DFT results

- a-SiO2 with an areal Si-CH3 density of 4.1 per nm², one impact of a neutral 25 eV Kr atom, incident along the normal, on a line that passes 0.98 Å from H 1.2 Å above the top and 1.54 Å from H 1.4 Å above the top, slab at 0 K, at the moment of the greatest force on the projectile: r²SCAN (remark: not checked against measurements; one trajectory, not a mean; a learned potential made the glass) P.E. w.r.t. the resting slab and a non-interacting projectile 6.56 eV
- pristine (-111) facet of m-HfO2, one impact of a neutral 25 eV Kr atom, along the surface normal, aiming point 0.1 Å from the uppermost Hf atom, trajectory missing O at the top by 1.69 Å and Hf 0.9 Å below the top by 0.10 Å, 0 K slab, at the instant of maximum force on the projectile: RPBE on r2SCAN geometries (remark: not checked against measurements; one trajectory, not a mean) P.E. w.r.t. the resting slab and a non-interacting projectile 19.02 eV